DFT results

Within r2SCAN+rVV10, orthorhombic perovskite-structured CaZrO3(001) covered by Mo(110) is found to have an equilibrium interfacial distance d0 of 1.70 Å. ZrSeS/PtSeS bilayer was studied in HSE06 with r2SCAN's spin-orbit shift, where its computed bandgap of PtSeS equals 2.111 eV and its computed bandgap of ZrSeS equals 1.376 eV. the SrNb2O6(010) [P21/c]/HfPdSn(110) [F-43m] heterointerface was studied in r2SCAN+rVV10 with HSE06 band edges, where its valence band lineup (SrNb2O6 measured from HfPdSn) equals -3.96 eV and its conduction band lineup (SrNb2O6 measured from HfPdSn) equals -0.03 eV. C54-TiSi2(311) contact on Si(111) with C_Si at the interface (1.3×10¹⁴ atoms/cm²) was studied in r2SCAN (remark: another sort of site lies lower; the contact is strongly strained; a lone dopant may differ; an idealized interface; this method failed its lab check), where its interfacial segregation energy (Si bulk reference) equals -0.80 eV, its dopant segregation energy, C54 TiSi2 bulk to interface equals -2.02 eV and its energy cost of moving the dopant from bulk silicon into bulk C54-phase TiSi2 equals 1.22 eV. the PdBi2/single-layer SnS2 junction was studied in r2SCAN+rVV10, where its unrelaxed work of separation W_sep equals 0.414 J m-2, its monolayer–substrate separation equals 3.204 Å, its work function Φ of the contact equals 3.816 eV and its vacuum level shift on adding the 2D layer equals 1.319 eV. the Co(10-10)/single-layer SnS junction was studied in r2SCAN+rVV10 with HSE06 band edges (remark: the sheet didn't stay whole; this method failed a lab check: a barrier's change between two contacts, against spectra), where its Schottky barrier to the conduction band equals 0.613 eV and its Schottky barrier to the valence band equals 1.525 eV. Within r2SCAN+rVV10, Pnma IrSi(010) on P63/mmc MoS2(0001) (remark: this method failed a lab check: work of separation) is found to have an ideal work of separation (W_sep) of 1.46 J m-2. Within r2SCAN+rVV10 with HSE06 band edges, wolframite-structured ZnWO4(010) covered by Cu(111) is found to have a Schottky barrier to the conduction band of 0.74 eV. FeB-structured TiSi(210) covered by Ag(001) was studied in r2SCAN+rVV10, where its separation work equals 2.11 J m-2, its work of adhesion Wad (at most 2γ_metal) equals 2.11 J m-2, its equilibrium contact angle equals 51 deg and its equilibrium interfacial distance d0 equals 1.91 Å. Within r2SCAN+rVV10, a Ti2AlC(0001) [P63/mmc]/Cu2GeTe3(101) [Imm2] stack is found to have an ideal work of separation (W_sep) of 3.31 J m-2, a shortest interfacial contact distance of 2.57 Å and a work function difference (Ti2AlC minus Cu2GeTe3) of 0.08 eV. Within r2SCAN+rVV10, C2/m Ni3Sn4(001) on R-3m CuAlO2(01-12) (remark: this method failed a lab check: work of separation) is found to have an ideal work of separation (W_sep) of 0.89 J m-2. Within r2SCAN+rVV10, ZrO2-ended cubic perovskite-structured BaZrO3(001) covered by Ni(001) is found to have an equilibrium interfacial distance d0 of 1.98 Å.